First-principles data

Task: estimate the HISS result for the (11-20) surface plane of KTlO2 in R-3m, no. 166 (slab thickness = 8.6 Å).
Answer: ionisation energy 5.77 eV